crystal	method	remark	energy per atom referenced to the Pca21 structure [meV/atom]
monoclinic HfO2	PBE	doubtful: it includes the strain energy of another functional's geometry	-26.55